DFT results

| compound | case | method | mean Ti–O(alcohol) bond length [angstrom] | average Ti–O(carboxyl) bond length [angstrom] | mean Ti–OH bond distance [angstrom] | number of solute–outer water hydrogen bonds with the solute as donor | number of HOH···solute hydrogen bonds from the outer waters |
|---|---|---|---|---|---|---|---|
| [Ti(C$_{4}$H$_{3}$O$_{5}$)(OH)$_{3}$]2− in water | octahedral, singlet, ligand bound by 1 alcohol O and 2 carboxyl O; ligand, in any protonation state: L-malate | B3LYP-D4/C-PCM with 12 explicit outer waters | 1.944 | 2.167 | 1.874 | 2 | 9 |